Computed values

## Mo3WTe8, sheet
HSE06 results
remark: doubtful: it includes the strain energy of another functional's geometry
mixing enthalpy ΔH_mix with respect to MoTe2 and WTe2 in the same 2D structure: -1.073 meV atom⁻¹

## Mo2WTe6, sheet
WC results
remark: doubtful: it includes the strain energy of another functional's geometry
mixing enthalpy ΔH_mix with respect to MoTe2 and WTe2 in the same 2D structure: -1.088 meV atom⁻¹